Simulation summary

rutile TiO2 with 2 Al for Ti and 1 O vacancy in 8 formula units, lowest arrangement found, (101) film strained 50% of the way to the lattice of MoO2, space group P1 by r2SCAN+rVV10 (remark: not checked against measurements) => effective number of nearest neighbors around Ti 5.2, maximum displacement d_max of Ti from its ideal site 0.46 Å, maximum displacement d_max of O from its ideal site 0.29 Å
Ti-substituted ZrO₂ with the tetragonal P42/nmc structure and an Ti cation fraction of 6.25%, polar-phase (001) in-plane lattice, ε∥ = -3%, this phase in its lowest-energy epitaxial orientation, single quasirandom Zr₃₀Ti₂O₆₄ supercell by r2SCAN+rVV10 => effective coordination number around Ti 4.3, average bond distance of Ti to its bonded neighbors 1.885 Å, effective coordination number around Zr 6.4, average bond distance of Zr to its bonded neighbors 2.128 Å, effective coordination number around O 3.1, average bond distance of O to its bonded neighbors 2.109 Å
perovskite PbTiO3, stress-free, space group P4mm by r2SCAN+rVV10 (remark: not checked against measurements; functionals give different forms of the perovskite cell) => effective number of nearest neighbors around Ti 4.7, maximum displacement d_max of Ti from its ideal site 0.35 Å, maximum displacement d_max of O from its ideal site 0.01 Å
Pbcn-phase HfO₂ with Ti substituting 6.25% of the cations, polar-phase (111) in-plane lattice, ε∥ = +3%, this phase in its lowest-energy epitaxial orientation, single quasirandom Hf₃₀Ti₂O₆₄ supercell by r2SCAN+rVV10 => effective coordination number around Ti 5.6, average bond distance of Ti to its bonded neighbors 1.966 Å, effective coordination number around Hf 5.8, average bond distance of Hf to its bonded neighbors 2.085 Å, effective coordination number around O 2.9, average bond distance of O to its bonded neighbors 2.075 Å
tetragonal (P42/nmc) HfO2 with Ti on 9.38% of the cation sites, stress-free, one quasi-random Hf29Ti3O64 cell by r2SCAN+rVV10 (remark: the tetragonal cell is distorted, and is tetragonal only on average) => effective coordination number around Ti 4.4, average bond distance of Ti to its bonded neighbors 1.884 Å, effective coordination number around Hf 6.5, average bond distance of Hf to its bonded neighbors 2.126 Å, effective coordination number around O 3.1, average bond distance of O to its bonded neighbors 2.097 Å
titanium-doped Hf₀.₅Zr₀.₅O₂ in the polar Pca2_1 phase, Ti on 6.25% of cation sites, (001) film, -2% biaxial strain, one Hf₁₅Zr₁₅Ti₂O₆₄ SQS by r2SCAN+rVV10 => effective coordination number around Ti 6.3, average bond distance of Ti to its bonded neighbors 2.019 Å, effective coordination number around Hf 6.8, average bond distance of Hf to its bonded neighbors 2.115 Å, effective coordination number around Zr 6.8, average bond distance of Zr to its bonded neighbors 2.127 Å
rutile TiO2 with 1 Al for Ti and 1 interstitial H in 8 formula units, lowest arrangement found, (110) film at -2% biaxial strain, space group P1 by r2SCAN+rVV10 (remark: not checked against measurements) => effective number of nearest neighbors around Ti 5.6, maximum displacement d_max of Ti from its ideal site 0.26 Å, maximum displacement d_max of O from its ideal site 0.23 Å, average length of the bonds to hydrogen 0.983 Å, shortest H–X bond (X = any bonded atom) 0.983 Å, effective number of nearest neighbors around H 1
(Be, Ta) co-doped rutile TiO₂ with 1 Be and 2 Ta on Ti sites in 16 formula units, most stable of the configurations tested, unstressed, monoclinic Cm by r2SCAN+rVV10 (remark: not checked against measurements; the rutile cell is partly reconstructed; the rutile cell can't hold a distortion that may lower it) => effective number of nearest neighbors around Ti 5.8, maximum displacement d_max of Ti from its ideal site 0.16 Å, average length of the bonds to tantalum 1.963 Å, shortest Ta–X bond (X = any bonded atom) 1.867 Å, effective number of nearest neighbors around Ta 5.6, maximum displacement d_max of Ta from its ideal site 0.20 Å
BaTiO₃ crystallized in a perovskite lattice, (001) film at +2% biaxial strain, space group Amm2 by r2SCAN+rVV10 (remark: not checked against measurements) => effective number of nearest neighbors around Ti 4.8, maximum displacement d_max of Ti from its ideal site 0.23 Å, maximum displacement d_max of O from its ideal site 0.05 Å
titanium-doped ZrO₂ in the polar Pca2_1 phase, Ti on 12.5% of cation sites, (111) film, -2% biaxial strain, one Zr₂₈Ti₄O₆₄ SQS by r2SCAN+rVV10 => effective coordination number around Ti 6.2, average bond distance of Ti to its bonded neighbors 2.017 Å, effective coordination number around Zr 6.7, average bond distance of Zr to its bonded neighbors 2.128 Å, effective coordination number around O 3.3, average bond distance of O to its bonded neighbors 2.109 Å
(Pb, Ta) co-doped rutile TiO₂ with 1 Pb and 2 Ta on Ti sites in 8 formula units, most stable of the configurations tested, unstressed, monoclinic Cm by r2SCAN+rVV10 (remark: not checked against measurements) => effective number of nearest neighbors around Ti 4.8, maximum displacement d_max of Ti from its ideal site 0.54 Å, average length of the bonds to lead 2.397 Å, shortest Pb–X bond (X = any bonded atom) 2.368 Å, effective number of nearest neighbors around Pb 6, maximum displacement d_max of Pb from its ideal site 0.04 Å
perovskite SrTiO3 with 1 In for Ti and 1 interstitial H in 8 formula units, lowest arrangement found, stress-free, space group P1 by r2SCAN+rVV10 (remark: not checked against measurements) => effective number of nearest neighbors around Ti 5.5, maximum displacement d_max of Ti from its ideal site 0.18 Å, average length of the bonds to indium 2.126 Å, shortest In–X bond (X = any bonded atom) 2.109 Å, effective number of nearest neighbors around In 6, maximum displacement d_max of In from its ideal site 0.05 Å
Ti:HfO₂ in the antipolar Pbca phase, 18.8 cation% Ti, relaxed lattice parameters and positions (zero stress), one Hf₂₆Ti₆O₆₄ SQS, no configurational averaging by r2SCAN+rVV10 => effective coordination number around Ti 6.5, average bond distance of Ti to its bonded neighbors 2.040 Å, effective coordination number around Hf 6.8, average bond distance of Hf to its bonded neighbors 2.126 Å, effective coordination number around O 3.4, average bond distance of O to its bonded neighbors 2.105 Å
rutile TiO2 with 2 Al for Ti and 1 O vacancy in 16 formula units, lowest arrangement found, (101) film clamped to the lattice of IrO2, space group Cm by r2SCAN+rVV10 (remark: not checked against measurements; the rutile cell can't hold a distortion that may lower it; functionals give different space groups; for one orientation of the dopants) => effective number of nearest neighbors around Ti 5.6, maximum displacement d_max of Ti from its ideal site 0.39 Å, maximum displacement d_max of O from its ideal site 0.19 Å
perovskite SrTiO3 with 1 Al for Ti and 1 F for O in 8 formula units, lowest arrangement found, stress-free, space group P1 by r2SCAN+rVV10 (remark: not checked against measurements; its symmetry isn't settled) => effective number of nearest neighbors around Ti 5.9, maximum displacement d_max of Ti from its ideal site 0.18 Å, average length of the bonds to aluminum 1.907 Å, shortest Al–X bond (X = any bonded atom) 1.868 Å, effective number of nearest neighbors around Al 6, maximum displacement d_max of Al from its ideal site 0.05 Å
TiO₂ (anatase, 8 f.u.) with 2 of the Ti sites occupied by Al and 1 of the O sites vacant, lowest arrangement found, (001) film at +2% biaxial strain, space group P-1 by r2SCAN+rVV10 (remark: not checked against measurements) => effective number of nearest neighbors around Ti 5.4, maximum displacement d_max of Ti from its ideal site 0.48 Å, maximum displacement d_max of O from its ideal site 1.28 Å
anatase cell of 8 TiO₂ units with scandium replacing 2 of the titanium atoms and 2 Li in the interstices, most stable ordering identified (P1̄), optimized at zero stress by r2SCAN+rVV10 (remark: not checked against measurements; functionals give different space groups) => effective number of nearest neighbors around Ti 5.6, maximum displacement d_max of Ti from its ideal site 0.10 Å, maximum displacement d_max of O from its ideal site 0.26 Å, average length of the bonds to lithium 1.951 Å, shortest Li–X bond (X = any bonded atom) 1.920 Å, effective number of nearest neighbors around Li 4.5
Al-substituted rutile TiO₂ with interstitial hydrogen (8-f.u. supercell, 1 Al_Ti, 1 H_i), coherent epitaxial (101) film on IrO₂, most stable of the arrangements tested, P1 structure by r2SCAN+rVV10 (remark: not checked against measurements; for one orientation of the dopants) => effective number of nearest neighbors around Ti 5.8, maximum displacement d_max of Ti from its ideal site 0.21 Å, maximum displacement d_max of O from its ideal site 0.25 Å, average length of the bonds to hydrogen 0.985 Å, shortest H–X bond (X = any bonded atom) 0.985 Å, effective number of nearest neighbors around H 1
CaTiO₃ crystallized in a perovskite lattice, coherent (001) layer, biaxial misfit strain um = 0%, Pnma phase by r2SCAN+rVV10 (remark: not checked against measurements) => effective number of nearest neighbors around Ti 6, maximum displacement d_max of Ti from its ideal site 0.00 Å, maximum displacement d_max of O from its ideal site 0.44 Å
perovskite SrTiO3, (001) film at -2% biaxial strain, space group I4cm by r2SCAN+rVV10 (remark: not checked against measurements) => effective number of nearest neighbors around Ti 5.8, maximum displacement d_max of Ti from its ideal site 0.11 Å, maximum displacement d_max of O from its ideal site 0.23 Å
m-phase Hf₀.₅Zr₀.₅O₂ (P21/c) with a titanium content of 25% of all cations, relaxed lattice parameters and positions (zero stress), one Hf₁₂Zr₁₂Ti₈O₆₄ SQS, no configurational averaging by r2SCAN+rVV10 => effective coordination number around Ti 5.9, average bond distance of Ti to its bonded neighbors 2.004 Å, effective coordination number around Hf 6.7, average bond distance of Hf to its bonded neighbors 2.118 Å, effective coordination number around Zr 6.7, average bond distance of Zr to its bonded neighbors 2.129 Å
Ti-substituted HfO₂ with the tetragonal P42/nmc structure and an Ti cation fraction of 12.5%, polar-phase (001) in-plane lattice, ε∥ = +2%, this phase in its lowest-energy epitaxial orientation, single quasirandom Hf₂₈Ti₄O₆₄ supercell by r2SCAN+rVV10 (remark: the tetragonal cell is distorted, and is tetragonal only on average) => effective coordination number around Ti 4.7, average bond distance of Ti to its bonded neighbors 1.909 Å, effective coordination number around Hf 6.3, average bond distance of Hf to its bonded neighbors 2.118 Å, effective coordination number around O 3.0, average bond distance of O to its bonded neighbors 2.088 Å
Ruddlesden-Popper Sr₃Ti₂O₇ with 1 Al and 1 Nb substituting for Ti per 2 formula units, lowest arrangement found, stress-free, space group Amm2 by r2SCAN+rVV10 (remark: not checked against measurements) => effective number of nearest neighbors around Ti 5.9, maximum displacement d_max of Ti from its ideal site 0.10 Å, average length of the bonds to aluminum 1.920 Å, shortest Al–X bond (X = any bonded atom) 1.908 Å, effective number of nearest neighbors around Al 6, maximum displacement d_max of Al from its ideal site 0.04 Å
vacancy-compensated antipolar Pbca-Hf₀.₅Zr₀.₅O₂ (12.5 cation% Al, 6.25 cation% Ti, 3.12% of O sites vacant), relaxed lattice parameters and positions (zero stress), one Hf₁₃Zr₁₃Al₄Ti₂O₆₂ SQS, no configurational averaging by r2SCAN+rVV10 => effective coordination number around Ti 5.4, average bond distance of Ti to its bonded neighbors 1.967 Å, effective coordination number around O 3.2, average bond distance of O to its bonded neighbors 2.082 Å